DFT results

With DFT (r2SCAN), we obtain for an O atom (bonded to 3 In at 2.07 to 2.16 Å) in a-InGaZnO4 at a low density of 5.24 g/cm³ (defect-free, melt-quenched sample 5) (remark: such values missed their lab check; a learned potential made the glass) a C_Q (e²qQ/h) of ¹⁷O of 4.39 MHz and an asymmetry η_Q of the quadrupole coupling tensor of 0.73.